crystal, space group, theory, result
tetragonal Au2 Ba1 Bi1 In1, "I-4m2, #119", hybrid DFT (HSE06), calculated band gap 0.00 eV
monoclinic Al2 Au4 Zr3, "C2/m, #12", DFT (r2SCAN), volume 18.3 Å³ per atom
triclinic C16H12N2S3, "P-1, #2", r2SCAN + spin-orbit coupling, r2SCAN gap with the coupling 3.39 eV
orthorhombic Ag1 F5 Na4, "Immm, #71", r2SCAN + spin-orbit coupling, r2SCAN gap with the coupling 2.21 eV